DFT results

half-OH, half-H terminated Si(100)-(2×1) surface (one of each per dimer, every OH on the same side of the row) with Cl in place of 2.5 OH per nm², removal of one surface atom as SiCl(g), 1.18 nm² cell / HSE06//r2SCAN+rVV10 (remark: not checked against measurements; an upper bound) / removal energy (at the easiest site found, with any ligands taken from the surface): 6.06 eV
initially bare Cu(110), after adsorbing 11.2 I per nm², removal of one surface atom as Cu(g), 0.72 nm² cell / rev-vdW-DF2//r2SCAN+rVV10 (remark: not checked against measurements; a rebuilt layer, which a real surface needn't reach; an upper bound; r2SCAN+rVV10's magnetism here may be an artefact) / removal energy (at the easiest site found, with any ligands taken from the surface): 3.87 eV
initially bare anatase TiO2(101), after adsorbing 7.8 HF per nm², removal of one surface atom as TiF4(g), 1.16 nm² cell / r2SCAN+rVV10 (remark: not checked against measurements; a rebuilt layer, which a real surface needn't reach; an upper bound) / removal energy (at the easiest site found, with any ligands taken from the surface): 3.74 eV
5.5 HF per nm² adsorbed on hydroxylated wurtzite ZnO(0001) with 5.6 bridging OH per nm², removal of one surface atom as H2O(g), 1.08 nm² cell / r2SCAN+rVV10 (remark: not checked against measurements; a rebuilt layer, which a real surface needn't reach; an upper bound; the polar slab has an unscreened field) / removal energy (at the easiest site found, with any ligands taken from the surface): 1.35 eV
hydroxylated α-Al2O3(0001) (15.3 nm⁻² bridging OH) with 2.9 nm⁻² adsorbed HCl, removal of one surface atom as H2O(g), 1.37 nm² cell / rev-vdW-DF2//r2SCAN+rVV10 (remark: not checked against measurements; an upper bound) / removal energy (at the easiest site found, with any ligands taken from the surface): 1.28 eV
initially bare TiN(100) after substitution of 5.6 N per nm², each by 3 F, removal of one surface atom as TiF4(g), 0.71 nm² cell / rev-vdW-DF2//r2SCAN+rVV10 (remark: not checked against measurements; a rebuilt layer, which a real surface needn't reach; an upper bound) / removal energy (at the easiest site found, with any ligands taken from the surface): 1.75 eV
rearranged configuration of the OH-covered amorphous InGaZnO4 surface after exchange of 3.4 OH groups per nm² for Br, removal of one surface atom as ZnBr2(g), 1.16 nm² cell / RPBE//r2SCAN+rVV10 (remark: not checked against measurements; a rebuilt layer, which a real surface needn't reach; an upper bound; one patch of a glass that a learned potential made) / removal energy (at the easiest site found, with any ligands taken from the surface): 2.31 eV
initially clean diamond(100)-(2×1) with symmetric dimers after adsorption of 23.7 F atoms per nm², removal of one surface atom as CF4(g), 1.01 nm² cell / rev-vdW-DF2//r2SCAN+rVV10 (remark: not checked against measurements; a rebuilt layer, which a real surface needn't reach; an upper bound; r2SCAN+rVV10's magnetism here may be an artefact) / removal energy (at the easiest site found, with any ligands taken from the surface): 1.81 eV